Computed values

Crystal  System  Method  Result
the second intermediate in the aqueous cleavage of the Ta-O bond of TaO(OH)2-OTaO(OH)2 (a cluster model of Ta2O5) by HF2⁻  3 further explicit waters, etchant at 1 mol/L, a path on which the metal first binds the new group; at this point: with the bond whole and a new group other than water on the metal  B3LYP-D4/C-PCM  Ta-F distance (new bond) 1.993 Å; angle between the new bond and the bond to the leaving group 162 degrees
saddle point for the gas-phase TaF3I2 + HI → TaF2I3 + HF protonolysis reaction  on the singlet potential energy surface  ωB97X-D3(BJ)  Ta-F distance (breaking bond) 2.06 Å; Ta-F Mayer bond order (breaking bond) 0.59; H-I distance (breaking bond) 1.79 Å; H-I Mayer bond order (breaking bond) 0.63; Ta-I distance (forming bond) 2.94 Å; Ta-I Mayer bond order (forming bond) 0.50